First-principles data

r2SCAN+rVV10 gives bcc W(110)/As2O5(110) a shortest nearest-neighbor distance across the interface of 2.03 Å and an interface dipole barrier of -0.138 eV.
r2SCAN+rVV10 gives P63/mmc Hf(10-10) on P63mc GaN(10-10) a shortest nearest-neighbor distance across the interface of 2.01 Å and an interface dipole barrier of -0.406 eV.
r2SCAN+rVV10 gives Bi2SiO5(100)/Al6Ge5(10-11) a shortest nearest-neighbor distance across the interface of 1.74 Å and an interface dipole barrier of -0.842 eV.
r2SCAN+rVV10 gives TaB2(0001)/Sr3V2O8(01-15), fit 2 a shortest nearest-neighbor distance across the interface of 2.06 Å and an interface dipole barrier of 1.44 eV.
r2SCAN+rVV10 predicts that B13C2(01-12)/BaSrTi2O6(100) [perovskite (110)] has a shortest nearest-neighbor distance across the interface of 1.41 Å and an interface dipole barrier of 1.47 eV.
r2SCAN+rVV10 predicts that YRh2(110)/ZrSe3(001) has a shortest nearest-neighbor distance across the interface of 2.54 Å and an interface dipole barrier of -0.802 eV.
r2SCAN+rVV10 gives AlB2-type YSi2(10-11)/BaZrN2(001), fit 2 a shortest nearest-neighbor distance across the interface of 3.38 Å and an interface dipole barrier of 1.78 eV.
r2SCAN+rVV10 predicts that monoclinic BiVO4(110)/Si(111) has a shortest nearest-neighbor distance across the interface of 1.66 Å.
r2SCAN+rVV10 predicts that Fe3Al2Si4(010)/Sb2Se3(100) has a shortest nearest-neighbor distance across the interface of 2.38 Å and an interface dipole barrier of -0.439 eV.
r2SCAN+rVV10 predicts that Dy(0001)/AlF3(0001) has a shortest nearest-neighbor distance across the interface of 2.23 Å and an interface dipole barrier of -2.85 eV.
r2SCAN+rVV10 predicts that LaYO3(001)/Sr3P4(100), fit 2 has a shortest nearest-neighbor distance across the interface of 1.67 Å and an interface dipole barrier of -1.56 eV.
r2SCAN+rVV10 predicts that P63/mmc Ru(0001) on C2/c Y2SiO5(11-1) has a shortest nearest-neighbor distance across the interface of 2.03 Å and an interface dipole barrier of 2.06 eV.